Relaxed structures from a DFT study of these cases:
- N on Si's site with added H near the interface of HfO2 on Si(001)
- N on Si's site near the interface of HfO2 on Si(001)

They can include metastable forms and reference structures, such as a clean host or a free molecule. Learned potentials proposed many of the starting structures, and made any amorphous part.

A periodic cell (H4Hf39NO90Si103, charge -1), relaxed in r2SCAN:
237
Lattice="10.8885 0 0 0 10.8885 0 -0.3885 -0.5417 31.6355" pbc="T T T"
O 1.305 9.364 0.154
O 1.161 4.167 0.273
Si 7.616 8.407 0.397
Si 0.139 10.5 0.394
Si 5.337 10.731 0.428
Si 2.379 3.098 0.554
Si 10.84 5.212 0.645
Si 7.41 3.197 0.75
Si 5.805 5 0.719
Si 2.365 8.239 0.704
Si 1.203 1.338 1.683
Si 9.3 9.51 1.701
Si 6.493 1.362 1.862
Si 3.942 4.146 1.931
Si 9.271 4.056 1.929
Si 6.661 6.822 1.902
Si 3.897 9.531 1.888
Si 1.101 6.771 1.98
Si 7.981 0.007 3.127
Si 2.516 0.045 3.189
Si 10.692 2.631 3.155
Si 5.249 8.152 3.241
Si 10.593 8.182 3.218
Si 5.173 2.699 3.297
Si 2.551 5.472 3.289
Si 8.014 5.498 3.307
Si 1.152 4.044 4.55
Si 6.63 9.544 4.548
Si 1.12 9.557 4.542
Si 9.318 1.337 4.561
Si 3.826 1.357 4.646
Si 6.585 4.101 4.596
Si 3.875 6.839 4.644
Si 9.339 6.836 4.673
Si 5.253 0.002 5.93
Si 7.959 2.72 5.925
Si 10.713 5.427 5.947
Si 2.485 8.206 5.944
Si 10.661 -0.003 5.955
Si 2.47 2.725 5.992
Si 5.23 5.458 5.989
Si 7.945 8.197 5.977
Si 1.097 1.37 7.349
Si 6.602 1.36 7.319
Si 3.861 4.083 7.342
Si 9.312 4.084 7.289
Si 1.163 6.804 7.32
Si 6.587 6.847 7.346
Si 9.309 9.538 7.349
Si 3.872 9.558 7.291
Si 2.518 0.019 8.658
Si 7.947 0.007 8.723
Si 5.237 2.713 8.694
Si 10.612 2.735 8.709
Si 7.965 5.45 8.653
Si 2.51 5.454 8.703
Si 5.214 8.228 8.691
Si 10.673 8.156 8.684
Si 1.121 4.077 10.046
Si 6.604 4.113 10.025
Si 3.889 6.836 10.032
Si 9.309 6.789 10.049
Si 1.169 9.538 10.009
Si 3.844 1.364 10.063
Si 9.25 1.389 10.121
Si 6.557 9.582 10.12
Si 10.726 0.028 11.371
Si 2.52 2.767 11.406
Si 5.21 5.434 11.364
Si 10.679 5.439 11.429
Si 7.905 8.114 11.401
Si 2.516 8.178 11.382
Si 5.198 0.092 11.527
Si 7.846 2.757 11.504
Si 9.332 9.516 12.615
Si 4.002 3.994 12.728
Si 1.225 6.776 12.749
Si 1.22 1.351 12.79
Si 9.337 4.051 12.803
Si 6.583 6.695 12.802
Si 3.874 9.478 12.801
Si 6.391 1.571 13.016
Si 7.951 0.076 13.839
Si 2.682 5.371 14.032
Si 10.675 8.156 13.972
Si 2.652 0.052 14.191
Si -0.131 2.712 14.168
Si 7.881 5.245 14.209
Si 5.216 8.059 14.158
N 5.676 2.225 14.559
Si 6.724 9.542 15.159
Si 9.276 1.277 15.326
Si 4.302 1.407 15.448
Si 9.444 6.67 15.389
Si 1.2 9.433 15.424
Si 6.456 3.636 15.489
Si 1.352 4.066 15.467
Si 3.932 6.645 15.626
Si 8.16 8.28 16.416
Si 10.375 10.548 16.543
Si 2.004 7.58 16.629
Si 0.362 5.825 16.669
Si 5.635 -0.061 16.768
Si 7.725 2.206 16.837
Si 2.972 2.897 16.781
Si 5.123 5.036 17.053
O 9.237 9.414 17.189
O 7.022 7.604 17.329
O 6.762 0.97 17.445
O 3.966 3.948 17.669
O 10.599 0.377 18.019
O 2.322 2.075 18.042
H 8.395 2.852 17.996
H 2.16 7.991 18.045
O 5.027 9.834 17.959
O 0.023 5.39 18.196
O 5.828 5.597 18.432
Hf 5.993 7.978 18.98
Hf 9.256 10.194 19.285
Hf 1.034 1.353 19.393
O 7.72 8.971 19.396
O 1.698 10.246 19.534
O 3.935 7.849 19.552
Hf 3.707 9.975 19.675
O 10.636 2.813 19.759
O 8.629 6.126 19.834
O 8.138 0.87 19.881
O 4.365 1.038 19.898
Hf 10.168 4.829 19.928
O 6.021 2.968 20.022
Hf 3.993 3.155 20.173
O 10.122 8.714 20.311
O 2.513 4.536 20.448
Hf 6.867 4.919 20.373
O 8.548 3.749 20.612
O 5.502 9.698 20.617
Hf 6.291 0.862 20.746
O 6.535 7.072 20.669
O 10.529 0.351 20.762
O 2.141 1.963 21.002
O 4.85 5.031 21.002
Hf 3.369 6.595 21.107
Hf 8.385 7.805 21.131
Hf 9.253 1.988 21.346
O 0.379 5.264 21.52
Hf 0.888 9.568 21.46
O 1.556 7.63 21.563
O 2.986 10.054 21.62
O 7.625 9.905 21.882
O 7.355 1.92 22.156
O 4.085 2.87 22.216
Hf 1.698 3.791 22.242
O 4.464 7.636 22.303
O 6.934 4.949 22.447
O 9.173 6.349 22.407
O -0.186 2.808 22.534
O 5.278 0.47 22.624
Hf 3.234 0.862 22.708
Hf 5.709 9.111 22.739
O 3.073 5.408 22.909
O 10.23 8.737 22.866
Hf 0.196 6.756 22.98
O 1.113 -0.251 23.244
Hf 5.065 4.514 23.185
O 7.426 7.947 23.202
O 9.258 0.751 23.388
O 2.072 2.249 23.646
Hf 8.646 9.74 23.688
O 0.895 5.032 24.041
Hf 7.861 5.998 23.988
Hf 0.244 1.47 24.067
Hf 6.818 1.48 24.06
O 1.681 7.714 24.331
O 6.064 3.251 24.357
O 6.684 10.347 24.431
O 3.341 -0.261 24.465
O 5.751 5.978 24.495
O 4.985 8.576 24.74
O 9.969 6.647 24.825
Hf 2.653 5.966 24.927
O 3.7 4.212 25.083
O 8.573 4.416 25.194
Hf 1.692 9.569 25.24
O 0.28 2.853 25.524
O 5.145 1.35 25.565
O 8.018 1.503 25.748
Hf 10.543 4.797 25.75
O 8.881 9.609 25.685
O 0.765 0.396 25.78
O 7.677 7.044 25.812
Hf 4.822 10.276 25.867
Hf 5.7 7.245 26.078
Hf 4.384 2.975 26.421
O 1.44 5.645 26.529
O 3.687 6.816 26.474
Hf 9.44 7.769 26.547
O 0.377 8.706 26.707
Hf 7.812 3.279 26.818
O 3.086 9.486 26.763
O 5.949 4.168 26.887
O 6.253 9.191 27.036
Hf 8.032 -0.145 27.289
Hf 0.495 1.819 27.346
O 2.52 2.684 27.35
O 9.79 3.374 27.336
O 9.916 5.986 27.493
O 9.843 0.485 27.845
O 4.521 0.328 27.918
O 7.118 1.692 28.001
Hf 2.354 6.66 28.098
O 6.143 6.723 28.1
O 8.926 8.889 28.199
O 1.454 0.216 28.542
O 7.844 4.318 28.723
O 3.69 5.279 28.667
Hf -0.051 9.715 28.688
O 4.75 2.943 28.778
Hf 3.145 9.931 28.781
Hf 5.874 4.88 28.874
Hf 10.097 4.621 29.006
O 1.662 8.459 28.981
O 0.536 2.972 29.081
O 6.959 -0.454 29.177
Hf 2.509 3.621 29.162
O 1.215 5.365 29.169
O 4.396 8.44 29.228
Hf 6.376 8.473 29.168
Hf 5.663 1.158 29.27
O 7.481 7.378 30.507
O 10.208 10.255 30.502
O 4.43 -0.023 30.629
O 2.762 2.451 30.759
O 5.376 4.882 30.79
H 7.223 2.306 30.901
O 9.768 5.133 30.893
H 2.635 7.011 31.19
O 6.069 9.042 31.588

A periodic cell (H4Hf39NO90Si103, charge -1), relaxed in r2SCAN:
237
Lattice="10.8885 0 0 0 10.8885 0 -0.3885 -0.5417 31.6355" pbc="T T T"
O 1.362 9.318 0.154
O 1.226 4.122 0.272
Si 7.664 8.355 0.376
Si 0.192 10.448 0.398
Si 5.393 10.691 0.429
Si 2.439 3.045 0.541
Si 7.479 3.147 0.737
Si 5.86 4.941 0.722
Si 0.011 5.159 0.654
Si 2.425 8.191 0.691
Si 1.268 1.282 1.681
Si 9.358 9.444 1.696
Si 6.575 1.304 1.849
Si 9.338 3.994 1.93
Si 4.011 4.068 1.937
Si 6.727 6.764 1.896
Si 3.963 9.473 1.881
Si 1.174 6.716 1.974
Si 8.049 -0.054 3.123
Si 2.585 -0.016 3.184
Si 10.76 2.572 3.155
Si 5.315 8.094 3.236
Si 10.662 8.119 3.213
Si 5.259 2.618 3.296
Si 2.619 5.41 3.282
Si 8.084 5.439 3.302
Si 1.226 3.982 4.548
Si 1.195 9.49 4.536
Si 6.7 9.48 4.544
Si 3.914 1.275 4.644
Si 9.393 1.27 4.557
Si 6.671 4.024 4.59
Si 3.947 6.771 4.637
Si 9.417 6.767 4.67
Si 10.741 -0.067 5.943
Si 8.053 2.655 5.938
Si 2.557 8.135 5.947
Si 5.325 -0.086 5.95
Si 2.568 2.662 5.968
Si 5.303 5.372 5.964
Si 10.792 5.363 5.955
Si 8.017 8.128 5.963
Si 1.213 1.3 7.31
Si 6.671 1.301 7.313
Si 3.933 4.023 7.343
Si 9.424 4.011 7.32
Si 1.238 6.74 7.336
Si 6.665 6.741 7.305
Si 3.951 9.449 7.323
Si 9.385 9.472 7.325
Si 8.039 5.384 8.647
Si 8.026 -0.061 8.686
Si 2.594 -0.046 8.654
Si -0.091 2.668 8.704
Si 5.306 2.659 8.694
Si 2.59 5.388 8.731
Si 5.287 8.047 8.689
Si 10.741 8.101 8.682
Si 9.406 1.32 10.02
Si 6.693 4.041 10.027
Si 9.387 6.718 10.042
Si 6.636 9.436 10.012
Si 1.247 9.472 10.007
Si 3.934 1.286 10.059
Si 1.273 4.012 10.136
Si 3.964 6.694 10.132
Si 5.318 -0.069 11.374
Si -0.105 -0.038 11.354
Si 8.024 2.655 11.358
Si 10.738 5.38 11.445
Si 2.586 8.134 11.404
Si 7.981 8.065 11.372
Si 2.684 2.664 11.539
Si 5.322 5.277 11.511
Si 9.365 9.484 12.611
Si 6.492 1.479 12.655
Si 1.191 1.338 12.797
Si 9.322 4.037 12.794
Si 6.613 6.745 12.813
Si 1.242 6.767 12.759
Si 3.906 9.521 12.785
Si 4.074 3.924 13.076
Si 7.941 0.081 13.721
Si 10.689 8.151 13.993
Si 2.63 0.103 14.181
Si -0.141 2.746 14.178
Si 7.873 5.305 14.2
Si 2.651 5.425 14.151
Si 5.201 8.107 14.162
N 4.805 3.187 14.564
Si 6.648 9.671 15.116
Si 9.18 1.338 15.246
Si 4.071 1.71 15.404
Si 6.217 3.929 15.449
Si 9.362 6.76 15.428
Si 1.143 9.519 15.429
Si 1.257 4.155 15.551
Si 3.875 6.779 15.691
Si 8.044 8.408 16.409
Si 10.285 -0.233 16.523
Si 5.491 0.165 16.617
Si 7.54 2.345 16.612
Si 0.272 5.935 16.724
Si 1.923 7.692 16.677
Si 2.879 3.056 16.918
Si 5.094 5.235 17.135
O 9.162 9.512 17.179
O 6.642 1.135 17.336
O 6.886 7.772 17.326
H 8.18 3.145 17.701
O 3.955 4.106 17.72
O 4.728 10.169 17.785
O 10.552 0.47 17.999
H 2.081 8.089 18.095
O 2.362 2.318 18.295
O -0.016 5.467 18.251
O 5.79 5.768 18.536
Hf 5.982 7.989 19.091
Hf 9.219 10.239 19.275
Hf 0.969 1.407 19.429
O 7.737 8.965 19.418
O 3.908 7.911 19.54
O 1.647 10.312 19.505
Hf 3.661 10.038 19.595
O 10.552 2.852 19.765
O 8.57 6.165 19.844
O 8.074 0.902 19.866
O 4.279 1.096 19.988
O 5.951 3.022 20.011
Hf 10.107 4.869 19.962
Hf 3.906 3.199 20.128
O 10.129 8.754 20.266
Hf 6.824 4.965 20.423
O 2.458 4.582 20.475
O 5.495 9.753 20.496
O 8.486 3.78 20.635
Hf 6.224 0.943 20.731
O 10.472 0.384 20.768
O 6.53 7.134 20.784
O 4.802 5.084 21.017
O 2.046 1.992 21.05
Hf 3.319 6.634 21.106
Hf 8.421 7.863 21.173
Hf 9.2 2.016 21.358
Hf 0.859 9.587 21.44
O 0.339 5.276 21.545
O 1.508 7.648 21.561
O 2.93 10.089 21.581
O 7.606 9.879 21.878
O 7.3 1.952 22.162
O 4.016 2.91 22.203
Hf 1.666 3.807 22.271
O 4.403 7.703 22.287
O 9.132 6.33 22.414
O -0.233 2.826 22.549
O 6.886 4.938 22.48
O 5.249 0.465 22.601
Hf 3.209 0.88 22.671
Hf 5.704 9.119 22.719
O 10.143 8.716 22.8
O 3.035 5.462 22.915
Hf 0.158 6.761 22.989
Hf 5.001 4.531 23.188
O 1.039 -0.279 23.259
O 7.416 7.963 23.258
O 9.202 0.776 23.39
O 2.039 2.237 23.658
Hf 8.613 9.756 23.706
Hf 7.826 6.003 24.004
Hf 0.208 1.475 24.067
Hf 6.795 1.496 24.075
O 0.871 5.04 24.055
O 1.633 7.732 24.328
O 3.314 -0.254 24.443
O 5.959 3.24 24.376
O 6.667 10.366 24.412
O 5.719 5.99 24.501
O 4.984 8.585 24.724
O 9.94 6.654 24.832
Hf 2.622 6 24.935
O 3.653 4.241 25.07
O 8.549 4.414 25.206
Hf 1.667 9.59 25.227
O 0.252 2.857 25.524
O 5.139 1.334 25.585
O 8.855 9.611 25.694
O 0.741 0.406 25.783
O 7.994 1.516 25.757
Hf 10.521 4.802 25.757
O 7.656 7.026 25.843
Hf 4.792 10.273 25.859
Hf 5.683 7.257 26.085
Hf 4.393 2.999 26.379
O 1.419 5.66 26.538
O 3.668 6.833 26.481
Hf 9.418 7.768 26.56
O 0.35 8.718 26.707
Hf 7.812 3.284 26.849
O 3.066 9.495 26.756
O 5.952 4.179 26.885
O 6.232 9.195 27.033
Hf 8.017 -0.139 27.305
Hf 0.494 1.824 27.345
O 2.522 2.691 27.33
O 9.792 3.381 27.352
O 9.906 5.991 27.508
O 4.511 0.317 27.931
O 9.832 0.492 27.852
O 7.118 1.696 28.023
Hf 2.346 6.656 28.111
O 6.122 6.725 28.107
O 8.907 8.895 28.207
O 1.45 0.215 28.537
O 7.839 4.321 28.738
O 3.691 5.279 28.675
Hf -0.056 9.716 28.674
O 4.747 2.943 28.757
Hf 3.138 9.922 28.776
Hf 5.867 4.88 28.878
Hf 10.109 4.62 29.018
O 1.654 8.453 28.973
O 0.548 2.965 29.085
O 6.949 -0.455 29.177
Hf 2.525 3.605 29.152
O 1.217 5.356 29.177
O 4.393 8.441 29.237
Hf 6.378 8.468 29.176
Hf 5.646 1.157 29.274
O 7.506 7.336 30.479
O 10.243 10.212 30.513
O 4.466 -0.037 30.653
O 2.803 2.411 30.734
O 5.387 4.835 30.798
H 7.293 2.265 30.89
O 9.802 5.091 30.918
H 2.685 6.971 31.168
O 6.115 8.996 31.569

A periodic cell (H4Hf39NO90Si103, net moment 1 μB), relaxed in r2SCAN:
237
Lattice="10.8885 0 0 0 10.8885 0 -0.3885 -0.5417 31.6355" pbc="T T T"
O 1.275 9.308 0.163
O 1.152 4.114 0.28
Si 7.603 8.363 0.394
Si 0.13 10.465 0.396
Si 5.321 10.688 0.42
Si 2.382 3.058 0.541
Si 10.841 5.17 0.65
Si 5.793 4.956 0.727
Si 2.348 8.192 0.699
Si 7.4 3.156 0.75
Si 1.203 1.296 1.679
Si 9.286 9.468 1.696
Si 6.479 1.315 1.852
Si 9.263 4.014 1.923
Si 3.935 4.091 1.94
Si 6.651 6.778 1.904
Si 3.883 9.485 1.879
Si 1.097 6.723 1.986
Si 7.96 -0.04 3.118
Si 10.681 2.584 3.144
Si 2.503 -0.005 3.184
Si 5.232 8.105 3.234
Si 10.577 8.133 3.211
Si 5.162 2.633 3.303
Si 2.54 5.417 3.289
Si 8.003 5.45 3.304
Si 9.3 1.291 4.544
Si 1.137 3.992 4.544
Si 1.105 9.505 4.532
Si 6.609 9.497 4.54
Si 6.577 4.044 4.587
Si 3.862 6.786 4.635
Si 3.81 1.29 4.654
Si 9.327 6.787 4.671
Si 5.227 -0.074 5.945
Si 10.634 -0.054 5.931
Si 7.951 2.67 5.923
Si 10.703 5.377 5.944
Si 2.463 8.144 5.932
Si 2.45 2.668 5.983
Si 5.213 5.396 5.969
Si 7.923 8.15 5.964
Si 1.067 1.311 7.325
Si 6.574 1.313 7.299
Si 3.837 4.034 7.327
Si 9.31 4.035 7.292
Si 1.145 6.756 7.323
Si 6.571 6.779 7.316
Si 3.845 9.458 7.308
Si 9.288 9.493 7.331
Si 2.465 -0.057 8.626
Si 7.96 5.419 8.634
Si 7.915 -0.04 8.691
Si 5.21 2.668 8.672
Si 10.611 2.68 8.711
Si 2.492 5.395 8.705
Si 5.183 8.084 8.7
Si 10.646 8.113 8.673
Si 3.8 1.29 9.995
Si 6.597 4.076 9.984
Si 1.131 9.479 10.014
Si 6.538 9.477 10.04
Si 9.218 1.345 10.089
Si 1.114 4.035 10.062
Si 3.866 6.7 10.111
Si 9.297 6.753 10.051
Si 10.657 -0.018 11.35
Si 5.137 -0.053 11.376
Si 2.485 2.65 11.398
Si 10.656 5.397 11.435
Si 2.487 8.116 11.386
Si 7.878 8.085 11.386
Si 7.835 2.746 11.452
Si 5.251 5.293 11.467
Si 9.238 9.536 12.623
Si 6.218 1.535 12.73
Si 1.11 1.315 12.776
Si 4.022 3.739 12.826
Si 9.28 4.059 12.822
Si 1.219 6.715 12.763
Si 6.554 6.724 12.825
Si 3.802 9.472 12.785
N 4.93 2.408 13.683
Si 7.806 0.154 13.81
Si 10.667 8.193 13.979
Si 2.712 5.299 14.116
Si 2.531 0.042 14.16
Si 10.712 2.737 14.169
Si 7.967 5.429 14.228
Si 5.16 8.096 14.152
Si 4.117 1.603 15.13
Si 6.61 9.624 15.167
Si 9.166 1.348 15.283
Si 9.424 6.83 15.442
Si 1.126 9.484 15.43
Si 1.261 4.115 15.527
Si 3.9 6.713 15.657
Si 6.734 4.229 15.83
Si 10.291 -0.25 16.523
Si 8.043 8.396 16.457
Si 5.454 0.202 16.563
Si 1.961 7.649 16.64
Si 0.308 5.912 16.707
Si 7.679 2.339 16.818
Si 2.969 3.018 16.767
Si 5.133 5.269 17.191
O 9.147 9.526 17.189
O 6.567 1.197 17.301
O 6.872 7.769 17.362
O 4.024 4.046 17.61
O 4.586 10.299 17.7
O 10.579 0.46 17.982
O 2.4 2.144 18.032
H 8.409 2.773 18.033
H 2.156 8.038 18.055
O 0.008 5.457 18.23
O 5.713 5.796 18.639
Hf 6.035 7.96 19.18
Hf 9.287 10.226 19.288
Hf 1.056 1.423 19.363
O 7.821 8.922 19.441
O 3.948 7.936 19.549
O 1.691 10.319 19.479
Hf 3.707 10.065 19.557
O 10.628 2.854 19.733
O 8.128 0.878 19.867
O 8.604 6.147 19.851
O 4.361 1.113 19.997
O 6.051 3.036 20.026
Hf 10.156 4.862 19.959
Hf 4.028 3.209 20.218
O 10.206 8.741 20.271
O 5.569 9.756 20.416
O 2.558 4.599 20.457
Hf 6.902 4.951 20.498
O 10.548 0.391 20.741
Hf 6.289 0.901 20.749
O 8.567 3.767 20.67
O 6.598 7.128 20.868
O 2.133 2.036 20.985
O 4.882 5.075 21.102
Hf 3.364 6.639 21.119
Hf 8.499 7.871 21.204
Hf 9.268 1.995 21.364
Hf 0.923 9.597 21.428
O 0.408 5.284 21.523
O 1.57 7.652 21.57
O 2.98 10.101 21.551
O 7.648 9.873 21.889
O 7.361 1.922 22.18
O 4.11 2.881 22.241
Hf 1.713 3.813 22.25
O 4.443 7.721 22.296
O 9.192 6.317 22.418
O -0.168 2.828 22.53
O 6.966 4.895 22.536
O 5.298 0.415 22.602
Hf 3.261 0.852 22.681
O 10.192 8.717 22.798
Hf 5.766 9.097 22.765
O 3.077 5.458 22.921
Hf 0.214 6.763 22.992
O 1.109 -0.266 23.242
Hf 5.055 4.535 23.236
O 7.494 7.968 23.294
O 9.288 0.769 23.374
O 2.093 2.245 23.628
Hf 8.672 9.765 23.723
Hf 7.894 6.006 24.028
Hf 0.271 1.482 24.064
Hf 6.83 1.494 24.094
O 0.91 5.041 24.053
O 1.674 7.732 24.332
O 3.361 -0.271 24.443
O 6.007 3.24 24.434
O 6.728 10.368 24.432
O 5.778 6.001 24.509
O 5.046 8.584 24.734
O 9.985 6.658 24.837
Hf 2.659 6.002 24.946
O 3.702 4.248 25.077
O 8.598 4.414 25.221
Hf 1.704 9.584 25.241
O 0.309 2.862 25.523
O 5.165 1.322 25.584
O 8.904 9.607 25.705
O 0.782 0.408 25.775
O 8.043 1.516 25.755
Hf -0.317 4.802 25.765
O 7.706 7.018 25.87
Hf 4.823 10.266 25.878
Hf 5.733 7.25 26.105
Hf 4.439 2.998 26.383
O 1.464 5.668 26.549
O 3.711 6.845 26.479
Hf 9.468 7.765 26.575
O 0.395 8.722 26.715
O 3.093 9.5 26.763
Hf 7.852 3.282 26.853
O 5.989 4.18 26.906
O 6.263 9.183 27.049
Hf 8.056 -0.152 27.314
Hf 0.532 1.826 27.345
O 2.569 2.687 27.329
O 9.832 3.38 27.351
O 9.951 5.988 27.515
O 9.867 0.496 27.848
O 4.547 0.306 27.933
O 7.141 1.68 28.014
Hf 2.405 6.675 28.126
O 6.162 6.716 28.119
O 8.952 8.898 28.213
O 1.478 0.223 28.543
O 7.875 4.305 28.746
O 3.736 5.275 28.655
Hf -0.029 9.723 28.692
O 4.783 2.934 28.781
Hf 3.158 9.936 28.798
Hf 5.909 4.873 28.896
Hf 10.158 4.621 29.02
O 1.671 8.467 28.996
O 0.591 2.973 29.079
Hf 2.568 3.611 29.148
O 6.972 -0.47 29.196
O 1.267 5.365 29.187
O 4.373 8.393 29.203
Hf 6.36 8.462 29.183
Hf 5.683 1.148 29.276
O 7.467 7.337 30.504
O 10.22 10.251 30.508
O 4.417 -0.068 30.618
O 2.784 2.435 30.755
O 5.357 4.847 30.803
H 7.218 2.27 30.903
O 9.786 5.119 30.902
H 2.617 6.967 31.185
O 6.051 8.995 31.578

A periodic cell (H4Hf39NO90Si103, net moment 1 μB), relaxed in r2SCAN:
237
Lattice="10.8885 0 0 0 10.8885 0 -0.3885 -0.5417 31.6355" pbc="T T T"
O 1.279 9.301 0.159
O 1.157 4.109 0.276
Si 7.606 8.356 0.387
Si 0.133 10.456 0.395
Si 5.326 10.686 0.416
Si 2.385 3.049 0.536
Si 10.843 5.162 0.648
Si 7.404 3.147 0.747
Si 5.796 4.947 0.724
Si 2.352 8.184 0.693
Si 1.207 1.286 1.675
Si 9.29 9.457 1.693
Si 6.486 1.306 1.85
Si 9.267 4.003 1.92
Si 3.94 4.078 1.935
Si 6.657 6.769 1.898
Si 3.889 9.476 1.872
Si 1.103 6.714 1.982
Si 7.965 -0.051 3.115
Si 10.686 2.572 3.142
Si 2.509 -0.017 3.179
Si 5.237 8.095 3.228
Si 10.583 8.122 3.207
Si 5.168 2.623 3.3
Si 2.545 5.405 3.284
Si 8.008 5.44 3.3
Si 9.306 1.277 4.542
Si 1.143 3.98 4.54
Si 1.112 9.493 4.528
Si 6.615 9.484 4.537
Si 3.817 1.276 4.65
Si 6.584 4.032 4.585
Si 3.869 6.773 4.629
Si 9.334 6.775 4.666
Si 5.233 -0.088 5.94
Si 10.642 -0.068 5.929
Si 7.958 2.655 5.92
Si 10.709 5.363 5.94
Si 2.47 8.13 5.928
Si 2.458 2.655 5.978
Si 5.221 5.383 5.966
Si 7.931 8.137 5.96
Si 1.076 1.297 7.322
Si 6.581 1.297 7.295
Si 3.846 4.018 7.322
Si 9.319 4.02 7.287
Si 1.154 6.74 7.318
Si 6.581 6.764 7.313
Si 3.854 9.441 7.304
Si 9.296 9.477 7.328
Si 2.474 -0.074 8.621
Si 7.968 5.401 8.631
Si 7.922 -0.056 8.688
Si 5.217 2.65 8.669
Si 10.62 2.666 8.707
Si 2.501 5.379 8.7
Si 5.195 8.071 8.698
Si 10.653 8.095 8.669
Si 3.81 1.27 9.992
Si 6.606 4.056 9.982
Si 9.307 6.731 10.046
Si 1.139 9.462 10.007
Si 6.551 9.459 10.043
Si 9.224 1.332 10.081
Si 1.126 4.018 10.061
Si 3.879 6.681 10.102
Si 10.66 -0.032 11.336
Si 5.151 -0.065 11.378
Si 2.494 2.627 11.396
Si 10.665 5.376 11.434
Si 2.5 8.097 11.373
Si 7.889 8.056 11.386
Si 7.845 2.73 11.454
Si 5.258 5.271 11.462
Si 9.25 9.518 12.609
Si 6.231 1.524 12.742
Si 1.109 1.295 12.768
Si 4.034 3.714 12.826
Si 9.288 4.041 12.826
Si 1.234 6.699 12.75
Si 6.565 6.689 12.828
Si 3.815 9.451 12.775
N 4.957 2.407 13.709
Si 7.811 0.123 13.807
Si 10.703 8.2 13.959
Si 2.536 0.022 14.139
Si 2.717 5.272 14.103
Si 5.171 8.07 14.14
Si -0.175 2.714 14.173
Si 7.998 5.42 14.234
Si 4.106 1.568 15.113
Si 6.619 9.59 15.164
Si 9.175 1.307 15.284
Si 9.461 6.845 15.397
Si 1.16 9.464 15.426
Si 1.265 4.096 15.522
Si 3.926 6.672 15.634
Si 7.152 4.438 16.257
Si 10.316 -0.283 16.519
Si 5.427 0.15 16.546
Si 8.061 8.369 16.456
Si 1.994 7.619 16.624
Si 2.973 2.992 16.749
Si 0.319 5.907 16.685
Si 7.717 2.248 16.866
H 8.103 5.12 17.197
Si 5.149 5.256 17.212
O 9.162 9.504 17.188
O 6.517 1.179 17.271
O 6.901 7.73 17.371
O 4.052 4.013 17.562
O 4.591 10.241 17.701
O 10.597 0.441 17.973
O 2.401 2.131 18.02
H 2.187 8.007 18.04
O 0.005 5.478 18.214
O 5.634 5.827 18.679
Hf 6.02 7.974 19.171
Hf 9.281 10.235 19.277
Hf 1.051 1.429 19.356
O 7.805 8.944 19.435
O 1.686 10.322 19.486
O 3.932 7.952 19.562
Hf 3.697 10.07 19.566
O 10.626 2.866 19.715
O 8.119 0.896 19.841
Hf 10.148 4.875 19.936
O 8.597 6.167 19.858
O 4.37 1.117 19.984
O 6.048 3.054 20.019
Hf 4.032 3.211 20.233
O 10.195 8.753 20.268
O 5.556 9.758 20.431
O 2.559 4.605 20.451
Hf 6.893 4.965 20.503
O 8.56 3.779 20.647
O 10.537 0.403 20.732
Hf 6.29 0.893 20.748
O 6.584 7.147 20.861
O 2.133 2.042 20.978
O 4.878 5.078 21.125
Hf 3.361 6.644 21.119
Hf 8.488 7.884 21.197
Hf 9.259 2.01 21.346
Hf 0.914 9.605 21.427
O 0.395 5.293 21.508
O 1.563 7.66 21.569
O 2.975 10.111 21.558
O 7.637 9.897 21.885
O 7.356 1.931 22.168
O 4.115 2.877 22.247
Hf 1.698 3.822 22.239
O 4.433 7.723 22.304
O 9.184 6.334 22.418
O -0.181 2.835 22.519
O 6.966 4.905 22.536
O 5.292 0.422 22.605
Hf 3.252 0.86 22.689
O 10.185 8.73 22.796
Hf 5.754 9.104 22.761
O 3.064 5.456 22.921
Hf 0.205 6.771 22.986
O 1.101 -0.253 23.238
Hf 5.052 4.539 23.244
O 7.484 7.983 23.285
O 9.275 0.78 23.373
O 2.079 2.259 23.619
Hf 8.663 9.775 23.72
O 0.895 5.048 24.045
Hf 7.888 6.019 24.026
Hf 0.259 1.491 24.058
Hf 6.827 1.501 24.084
O 1.666 7.738 24.332
O 3.35 -0.26 24.447
O 6.025 3.252 24.432
O 6.719 10.376 24.436
O 5.771 6.012 24.506
O 5.034 8.594 24.733
O 9.977 6.668 24.834
Hf 2.648 6.004 24.941
O 3.701 4.252 25.079
O 8.59 4.426 25.217
Hf 1.696 9.59 25.243
O 0.299 2.869 25.519
O 5.152 1.336 25.574
O 8.9 9.616 25.702
O 0.77 0.414 25.77
O 8.036 1.521 25.751
Hf 10.561 4.808 25.761
O 7.696 7.031 25.866
Hf 4.819 10.278 25.876
Hf 5.721 7.26 26.103
Hf 4.426 3.001 26.393
O 1.454 5.668 26.544
O 3.7 6.848 26.475
Hf 9.459 7.772 26.572
O 0.388 8.726 26.716
Hf 7.838 3.289 26.841
O 3.088 9.505 26.761
O 5.977 4.189 26.904
O 6.256 9.192 27.046
Hf 8.048 -0.144 27.309
Hf 0.52 1.831 27.341
O 2.554 2.695 27.33
O 9.819 3.384 27.345
O 9.941 5.994 27.511
O 9.858 0.501 27.848
O 4.539 0.317 27.929
O 7.129 1.688 28.006
Hf 2.391 6.676 28.122
O 6.152 6.724 28.115
O 8.942 8.904 28.21
O 1.47 0.228 28.538
O 7.866 4.312 28.74
O 3.724 5.281 28.658
Hf -0.035 9.728 28.689
O 4.771 2.94 28.772
Hf 3.153 9.94 28.793
Hf 5.899 4.88 28.891
Hf 10.14 4.624 29.015
O 1.668 8.471 28.993
O 0.576 2.977 29.076
Hf 2.552 3.616 29.149
O 6.966 -0.46 29.192
O 1.252 5.368 29.182
O 4.375 8.407 29.206
Hf 6.362 8.47 29.181
Hf 5.675 1.156 29.274
O 7.467 7.334 30.496
O 10.219 10.246 30.509
O 4.42 -0.062 30.62
O 2.779 2.429 30.747
O 5.355 4.84 30.8
H 7.22 2.261 30.898
O 9.781 5.11 30.903
H 2.619 6.959 31.177
O 6.057 8.994 31.572
